DFT results

According to HSE06 hybrid DFT, Co3Sb4O6F6 (10-11) (space group R3) (F (out of OF) termination above F, from the bulk band edges) has an ionization potential (IP) of 7.15 eV.
At the HSE06 hybrid DFT level, the (001) surface of Na3BS3 (space group C2/c) (ending in half a plane of Na over BS3, from the bulk band edges) shows an ionization potential (IP) of 4.45 eV.
According to r2SCAN+rVV10, ordered Hg0.4Cd0.6Se0.2S0.8 (1110) (space group I-4m2) (Hg2Cd3SeS4 termination above Hg2Cd3SeS4, from the bulk band edges) has an ionization potential (IP) of 5.84 eV.
At the r2SCAN meta-GGA level, the (10-11) surface of SrMg2P2 (space group P-3m1) (ending in Mg over P, from the bulk band edges) shows an ionization potential (IP) of 3.90 eV.
At the r2SCAN meta-GGA level, aluminium antimonate (110) (space group I4_1md) (2 O termination above AlSb, from the bulk band edges) shows an ionization potential (IP) of 8.42 eV.
At the HSE06 hybrid DFT level, half-Heusler TaRhSn (100) (a half layer of Rh termination above TaSn, from the bulk band edges) shows an ionization potential (IP) of 4.99 eV.
According to HSE06 hybrid DFT, the (011) surface of Sc(NH3)Br3 (space group P-1) (ending in 2 H over Br, from the bulk band edges) has an ionization potential (IP) of 7.23 eV.
According to HSE06 hybrid DFT, BaSm2PtO5 (001) (space group P4/mbm) (a half layer of O termination above Sm2O, from the bulk band edges) (remark: 4f levels left out) has an ionization potential (IP) of 6.32 eV.
At the HSE06 hybrid DFT level, ZrSnS3 (001) (space group Pnma) (S termination above Sn, from the bulk band edges) shows an ionization potential (IP) of 5.88 eV.
At the r2SCAN+rVV10 level, the (001) surface of Ag2RuO2F4 (space group C2/m) (ending in O over Ag, from the bulk band edges) shows an ionization potential (IP) of 6.40 eV.
At the r2SCAN+U+rVV10 level, Rb3Mn2Cl7 (101) (space group I4/mmm) (a half layer of Rb termination above Cl, Rb and Cl, from the bulk band edges) shows an ionization potential (IP) of 6.02 eV.
At the r2SCAN meta-GGA level, half-Heusler ThNiSn (100) (a half layer of Ni termination above ThSn, from the bulk band edges) shows an ionization potential (IP) of 4.07 eV.
At the r2SCAN meta-GGA level, Ag2Nb4O11 (01-12) (space group R-3c) (0.5 O (out of AgO) termination above a half layer of NbO, AgO0.5 (out of AgO) and O, from the bulk band edges) shows an ionization potential (IP) of 7.87 eV.
According to HSE06 hybrid DFT, copper(I) dicyanamide (010) (space group Cmcm) (N termination above 2 C, from the bulk band edges) has an ionization potential (IP) of 6.77 eV.
At the r2SCAN meta-GGA level, aluminium orthophosphate (10-12) (space group P6_222) (O termination above O, from the bulk band edges) shows an ionization potential (IP) of 9.32 eV.
At the r2SCAN meta-GGA level, SrRh2(P2O7)2 (-112) (space group P-1) (O termination above a half layer of O and O, from the bulk band edges) shows an ionization potential (IP) of 6.77 eV.
At the r2SCAN meta-GGA level, the (010) surface of BaAl4O7 (space group Pnma) (ending in Al over 2 O, from the bulk band edges) shows an ionization potential (IP) of 7.27 eV.
According to r2SCAN+rVV10, sulvanite-type copper tantalum telluride (110) (a half layer of Cu2Te2 termination above CuTaTe2, from the bulk band edges) has an ionization potential (IP) of 4.59 eV.
According to r2SCAN meta-GGA, NiSc7Cl12 (11-20) (space group R-3) (Cl termination above Cl and Cl, from the bulk band edges) has an ionization potential (IP) of 3.84 eV.
At the HSE06 hybrid DFT level, BaNdSn2S6 (010) (space group Pmc2_1) (S termination above S and Ba, from the bulk band edges) (remark: 4f levels left out) shows an ionization potential (IP) of 5.84 eV.
According to r2SCAN meta-GGA, ordered In1.5Ga0.5O3 (332) (space group Ia-3) (2 O (out of In4O8) termination above O, a half layer of In2O2, 2 Ga, In2O (out of In2O2) and O, from the bulk band edges) has an ionization potential (IP) of 6.65 eV.
According to HSE06 hybrid DFT, Bi6IrO12 (10-11) (space group R-3) (a half layer of BiO termination above a half layer of O, a half layer of O, a half layer of BiO and BiO, from the bulk band edges) has an ionization potential (IP) of 5.74 eV.
At the r2SCAN meta-GGA level, the (001) surface of sodium rhenate(VII) (space group I4_1/a) (2 O termination above NaRe, from the bulk band edges) shows an ionization potential (IP) of 8.42 eV.
According to HSE06 hybrid DFT, Cu2ZnGeTeS3 (20-1) (space group Cm) (Cu2TeS termination above Zn, from the bulk band edges) has an ionization potential (IP) of 5.67 eV.
According to HSE06 hybrid DFT, the (310) surface of Zn2AlO2N (space group Cmc21) (ending in ZnO over ZnAlON, from the bulk band edges) has an ionization potential (IP) of 6.92 eV.
At the r2SCAN+rVV10 level, VS3 (102) (space group P2_1/m) (a half layer of S termination above S, V, S, S, a half layer of S and S, from the bulk band edges) shows an ionization potential (IP) of 4.93 eV.
According to r2SCAN+U, Ba3CoSb2O9 (10-10) (space group P6_3/mmc) (a half layer of Ba2Co2 termination above O, from the bulk band edges) has an ionization potential (IP) of 4.42 eV.
At the HSE06 hybrid DFT level, the (11-20) surface of SrMnF6 (space group R-3m) (ending in 2 F over SrMnF2, from the bulk band edges) shows an ionization potential (IP) of 10.83 eV.
At the HSE06 hybrid DFT level, Sr6Co(CN2)2N3 (010) (space group P2_12_12) (a half layer of N termination above C, from the bulk band edges) shows an ionization potential (IP) of 3.81 eV.
At the HSE06 hybrid DFT level, the (001) surface of In2AsP (space group P-4m2) (ending in half a plane of In over As, from the bulk band edges) shows an ionization potential (IP) of 4.91 eV.
At the HSE06 hybrid DFT level, gadolinium orthoaluminate (10-14) (space group R-3c) (O termination above GdAlO, from the bulk band edges) shows an ionization potential (IP) of 7.87 eV.
According to r2SCAN+U, SrCaCo(PO4)2 (01-1) (space group P-1) (2 O termination above O, from the bulk band edges) has an ionization potential (IP) of 6.39 eV.